formula & symmetry & system & theory & result \\
\hline
Pd$_{2}$WHfSi$_{2}$ & No. 31 & - & GGA-PBEsol & density of states within about 0.4 eV of the Fermi energy 0.496 states/eV per atom \\
V5W4Cr & P4/mmm & - & r²SCAN & atomic volume 14 Å³/atom \\
Ni$_{2}$PdCa & No. 166 & V$_{Ca}^{×}$ defect (6-fold site), 36-atom host supercell, chemical potentials taken from the elemental phases & GGA-PBEsol & energy of formation 3.8 eV \\
Ti2Co6B & Fm-3m & (111) surface, 8.4 Å film & PBEsol+DMFT & calculated band gap 0.0 eV \\